Calculated properties

MgAs2Cl2 [P-3m1] by r2SCAN+rVV10 => theoretical density 3.39 g/cm^3, E_compound − E_competing phases 11 meV per atom, E_coh 3.44 eV atom⁻¹
SnBi2Sb2 [R-3m] by r2SCAN+rVV10 => formation energy 0.0 eV atom⁻¹
K8Ba4Y4Se11SI3Br [P21/m] by r2SCAN meta-GGA => formation energy -2.0 eV atom⁻¹
Cu3Hg2Ga3Sn4Se16 [P-4] by r2SCAN meta-GGA => magnetic moment 0.0 μ_B/atom
MgGa3 [Pm-3m] by r2SCAN meta-GGA => root-mean-square band velocity at EF 13.97 10⁵ m/s, ωp (E ∥ a) 9.71 eV, ωp,b 9.71 eV, ħω_p,c 9.71 eV
Co8Pt [I4/mmm], (100) face by r2SCAN meta-GGA => specific surface energy 2.4 J m-2
RhP2 (rhodium diphosphide) [Pbca], carriers: holes, per-atom: 0.1 by r2SCAN meta-GGA => superconducting Tc at 0.1 holes/atom (r2SCAN) 3.8 K, r2SCAN-based critical temperature for superconductivity in anisotropic theory under p-type doping of 0.1 holes per atom 3.9 K, r2SCAN electron-phonon coupling constant λ at a doping of 0.1 holes per atom 0.52, logarithmic average phonon frequency ω_log at 0.1 holes per atom in r2SCAN 26.0 meV
LaRhSn [P-62m] by r2SCAN meta-GGA => direction-averaged CLTE at 300 K (full QHA with r2SCAN) 13.7 ppm/K, percentage of the positive CTE contribution offset by negative-Grüneisen modes at 300 K (r2SCAN) 0.00 %
RbK2Au3P2 [R-3m] by HSE06 hybrid DFT => calculated E_gap 1.7 eV
SrMn(CO3)2 [R-3c] by r2SCAN+U => formation energy -2.2 eV atom⁻¹
Ag2CuAsS4 [Pc] by r2SCAN meta-GGA => lattice contribution to the thermal conductivity along a at 300 K (Boltzmann transport, r2SCAN functional) 0.46 W/(m·K), κ_lat,b (300 K, BTE, r2SCAN) 0.38 W/(m·K), c-axis lattice thermal conductivity at 300 K from the Boltzmann transport equation with r2SCAN 0.48 W/(m·K), Λ50 at 300 K (phonon BTE, r2SCAN) 11.8 nm, κL (avg., isotopically pure, 300 K, r2SCAN-BTE) 0.44 W/(m·K), fractional four-phonon contribution to the inverse lifetime of heat-carrying phonons at 300 K from Boltzmann transport theory at the r2SCAN level 28.0 %
ordered Hf0.5Zr0.5Ru [Fm-3m], (211) face by r2SCAN meta-GGA => specific surface energy 2.6 J m-2
Sn2GeO6 [P42/mnm] by DD-r2SCANH with spin-orbit coupling => smallest vertical gap relative to the band gap Eg, both from DD-r2SCANH 0.00 eV
ScCuAu [Cmcm] by BEEF-vdW => magnetic moment 0.0 μ_B/atom
Mg3V2O8 [R-3m] by r2SCAN meta-GGA => magnetic moment 0.0 μ_B/atom
Co3RuB5 [Cm] by r2SCAN meta-GGA => theoretical density 7.11 g/cm^3, E_compound − E_competing phases 249 meV per atom, E_coh 5.76 eV atom⁻¹, total density of states (TDOS) at EF 0.37 per eV per atom
K2AgAlAs2 [Ibam] by r2SCAN, harmonic => r2SCAN frequency of the lowest optical mode at Γ (negative values denote imaginary frequencies) 50 cm⁻¹, highest q = 0 phonon frequency from the analytic part of the r2SCAN dynamical matrix 344 cm⁻¹, ω_min at cell-doubling q-points (r2SCAN, negative if imaginary) 25 cm⁻¹, phonon ω_min (r2SCAN, negative if imaginary, else 0) 0 cm⁻¹, highest r2SCAN phonon frequency 350 cm⁻¹, r²SCAN mean phonon frequency 141 cm⁻¹
K5CuO2(O2) [Cccm], (010) face by r2SCAN+U (remark: perhaps lowered by a distortion) => specific surface energy 0.3 J m-2
Sr3WO6 (tristrontium tungstate) [P43], temperature: 300 by Boltzmann equation in r2SCAN+U => mean relative phonon linewidth at 300 K (r2SCAN+U) 4.3 %, proportion of κ_lat carried by intermode tunnelling at 300 K calculated with r2SCAN+U 47 %
Ru2BeSi [Fm-3m] by r2SCAN meta-GGA => magnetic moment 0.0 μ_B/atom
LiInSb4 [Pnma], temperature: 600, bands: hse06, carriers: electrons, doping: 19 by phonons at Γ and the response to a field (r2SCAN) => DC dielectric constant specified in the AMSET settings 17.5, effective polar-mode energy Epo 19 meV
Ag2CuTaS4 [Pmn21], (110) face by r2SCAN+rVV10 => specific surface energy 0.3 J m-2
Ti5Si3C [P63/mcm], (10-12) face by r2SCAN meta-GGA => E_vac − EF 4.0 eV
HfTa3B8 [P6/mmm] by Meep, on r2SCAN => dense-line contrast of the mask 96.5 %, reticle-induced offset in best focus between two pitches 5.3 nm